PBEsol on r²SCAN geometries gives dissolved Bi in RhAl (space group Pm-3m) (rich limits set by the pure elements or spontaneous vacancies, ignoring other compounds) (remark: the same calculation in r2SCAN missed its lab check; may not be converged with the cell's size; this route is in doubt) an equilibrium activation energy Q for diffusion via Rh vacancies in the Rh-rich limit, measured from its lowest-energy site of 8.54 eV and an activation energy for Rh-vacancy-mediated diffusion at equilibrium under Al-rich conditions, referenced to the most stable site of 2.98 eV. optB86b-vdW on r²SCAN geometries gives solute Ir atoms in rhodium silicide (space group Pnma, #62) (rich limits from the elemental reference phases or the onset of spontaneous vacancy formation, neglecting secondary compound phases) (remark: the same calculation in r2SCAN missed its lab check) an equilibrium activation energy Q for diffusion via Rh vacancies in the Rh-rich limit, measured from its lowest-energy site of 5.45 eV and an activation energy for Rh-vacancy-mediated diffusion at equilibrium under Si-rich conditions, referenced to the most stable site of 3.88 eV.